With r2SCAN+rVV10, we obtain for one triplet O2 molecule in densified amorphous SiO2 network (at one cell's bottleneck, in a ring of 9 Si and 9 O atoms, centred 2.08 Å from the nearest atom of the undisturbed glass, closest contact O to O 2.34 Å, at the transition state) (remark: the glass is a bond-switching model; the search can miss sites where the gas takes an electron or reacts; a lower path may be missing) a total Bader charge of the molecule of -0.06 e, a molecular spin population as a fraction of that of the isolated molecule of 0.97, an intramolecular bond length of 1.226 Å, a maximum atomic displacement of the glass of 0.43 Å and a strain energy of the glass network of 0.61 eV.